DFT results

With r2SCAN+rVV10, we obtain for orthorhombic Hg2MgCs2Te4 (I222, no. 23) a formation energy from the elements of -0.82 eV per atom.
Calculations on tetragonal SnCdCs2Te4 (I-42m, no. 121) with r2SCAN+rVV10 yield a formation energy from the elements of -0.82 eV per atom.